Calculated properties

r2SCAN meta-GGA predicts that Ta₈Mn (space group I4/mmm, no. 139) has a ΔE_f of 0.03 eV per atom.
r2SCAN+U gives TlNpF₅ (space group Immm, no. 71) a volume of 24.4 Å³ per atom.